1. Y4Mg3Pt2 (P2/m, No. 10): r²SCAN reflectance (450 nm) 48 %, reflectance (550 nm) 53 %, reflectance (633 nm) 54 %, reflectance (650 nm) 54 %